[r2SCAN-D4//ωB97X-D3(BJ)] bimolecular gas-phase insertion step SiF₂ + MoF₅ → Mo(SiF₃)F₄ (remark: the same calculation in ωB97M-V missed its lab check on transition metals' reaction enthalpies): reaction enthalpy at 298 K = -200.8 kJ/mol